Simulation summary

tetragonal MgCuSi2As4 (space group No. 82) by r2SCAN meta-GGA -> elastic constant C16 -2.0 GPa
monoclinic C3H6ClNO (space group No. 14) by r2SCAN+rVV10 -> elastic constant C11 18.4 GPa, elastic constant C12 12.6 GPa, elastic constant C13 8.9 GPa, elastic constant C22 22.9 GPa, elastic constant C23 12.4 GPa, elastic constant C33 36.5 GPa
ZnCo3Fe8O16 (space group P-4m2) by r2SCAN+U -> elastic constant C11 294 GPa, elastic constant C12 106 GPa, elastic constant C13 151 GPa, elastic constant C33 249 GPa, elastic constant C44 94.2 GPa, elastic constant C66 49.4 GPa
CaIn2SnO6 (space group R3) by r2SCAN meta-GGA -> elastic constant C11 269 GPa, elastic constant C12 139 GPa, elastic constant C13 102 GPa, elastic constant C33 215 GPa, elastic constant C44 64.8 GPa, elastic constant C14 6.6 GPa
monoclinic barium tin oxide (Ba4Sn2O) (space group No. 11) by r2SCAN meta-GGA (remark: elastically unstable) -> elastic constant C44 8.1 GPa, elastic constant C55 15.5 GPa, elastic constant C66 -1.9 GPa, elastic constant C15 -2.4 GPa, elastic constant C25 0.4 GPa, elastic constant C35 1.5 GPa
triclinic bismuth gallium oxide (Bi25GaO39) (space group No. 1) by r2SCAN meta-GGA -> elastic constant C45 -10.4 GPa, elastic constant C46 0.1 GPa, elastic constant C56 -1.1 GPa
orthorhombic barium strontium iridium oxide (BaSr2IrO5) (space group No. 71) by r2SCAN meta-GGA -> elastic constant C44 71.7 GPa, elastic constant C55 54.7 GPa, elastic constant C66 29.2 GPa
orthorhombic cerium nickel silicide (CeNi4Si) (space group No. 65) by r2SCAN meta-GGA -> elastic constant C44 51.7 GPa, elastic constant C55 96.4 GPa, elastic constant C66 52.2 GPa
orthorhombic Zr2Ir3Pt3 intermetallic (space group No. 47) by r2SCAN meta-GGA -> elastic constant C11 420 GPa, elastic constant C12 186 GPa, elastic constant C13 194 GPa, elastic constant C22 420 GPa, elastic constant C23 195 GPa, elastic constant C33 413 GPa
orthorhombic barium copper scandium sulfide (BaCuScS3) (space group No. 63) by r2SCAN meta-GGA -> elastic constant C11 135 GPa, elastic constant C12 41.5 GPa, elastic constant C13 27.6 GPa, elastic constant C22 103 GPa, elastic constant C23 36.2 GPa, elastic constant C33 139 GPa
orthorhombic rubidium scandium arsenide (Rb3ScAs2) (space group No. 72) by r2SCAN+rVV10 -> elastic constant C44 7.6 GPa, elastic constant C55 9.1 GPa, elastic constant C66 9.0 GPa
orthorhombic TiNiBi intermetallic (space group No. 51) by r2SCAN+rVV10 (remark: elastically unstable) -> elastic constant C44 -2.9 GPa, elastic constant C55 22.8 GPa, elastic constant C66 35.4 GPa
monoclinic cesium manganese selenide (CsMnSe2) (space group No. 15) by r2SCAN+rVV10 -> elastic constant C46 -0.8 GPa
CeZnPO (space group R-3m) by r2SCAN meta-GGA -> elastic constant C11 186 GPa, elastic constant C12 66.7 GPa, elastic constant C13 49.5 GPa, elastic constant C33 168 GPa, elastic constant C44 48.7 GPa, elastic constant C14 3.5 GPa
HfNbCoSi2 (space group C2/m) by r2SCAN meta-GGA -> elastic constant C46 7.0 GPa
orthorhombic palladium silicide (Pd9Si2) (space group No. 62) by r2SCAN meta-GGA -> elastic constant C44 40.3 GPa, elastic constant C55 33.2 GPa, elastic constant C66 21.4 GPa
orthorhombic gold tin antimonide (AuSn3Sb2) (space group No. 71) by r2SCAN+rVV10 -> elastic constant C11 84.8 GPa, elastic constant C12 73.0 GPa, elastic constant C13 19.2 GPa, elastic constant C22 99.9 GPa, elastic constant C23 30.1 GPa, elastic constant C33 153 GPa
La2Au2Zn3 (space group C2/m) by r2SCAN meta-GGA -> elastic constant C11 124 GPa, elastic constant C12 68.8 GPa, elastic constant C13 60.4 GPa, elastic constant C22 113 GPa, elastic constant C23 48.3 GPa, elastic constant C33 111 GPa
orthorhombic magnesium nickel hydride (MgNi2H3) (space group No. 64) by r2SCAN meta-GGA -> elastic constant C44 74.9 GPa, elastic constant C55 46.8 GPa, elastic constant C66 71.4 GPa
monoclinic As2Se2S (space group No. 12) by r2SCAN+rVV10 -> elastic constant C46 2.0 GPa
orthorhombic magnesium rhodium boride (Mg3Rh8B6) (space group No. 69) by r2SCAN meta-GGA -> elastic constant C11 335 GPa, elastic constant C12 111 GPa, elastic constant C13 103 GPa, elastic constant C22 254 GPa, elastic constant C23 112 GPa, elastic constant C33 417 GPa
monoclinic Ca3La2Pt2 intermetallic (space group No. 12) by r2SCAN meta-GGA -> elastic constant C44 14.2 GPa, elastic constant C55 8.1 GPa, elastic constant C66 18.9 GPa, elastic constant C15 -3.5 GPa, elastic constant C25 -2.1 GPa, elastic constant C35 -1.9 GPa
Y6Pt2C (space group P21/c) by r2SCAN meta-GGA -> elastic constant C46 0.5 GPa
monoclinic strontium chromium vanadium oxide (SrCrVO5) (space group No. 15) by r2SCAN+U (remark: elastically unstable) -> elastic constant C11 181 GPa, elastic constant C12 60.4 GPa, elastic constant C13 46.0 GPa, elastic constant C22 250 GPa, elastic constant C23 77.2 GPa, elastic constant C33 200 GPa